Computed values

| crystal | space group | system | functional | calculated energy band gap [eV] |
|---|---|---|---|---|
| W$_6$PtAg | Pm-3, #200 | - | HSE12s+SOC | 0.00 |
| Cu$_2$GeSSe$_2$ | Cmc2$_1$, #36 | +2.4% biaxial strain in the (010) plane | vdW-DF-C09 | 0.00 |
| Li$_2$MgZnSb$_2$ | P-4m2, #115 | - | r2SCAN+D3(BJ) | 1.26 |
| BaCa2P2 | P-3m1 | - | PBE0 | 2.85 |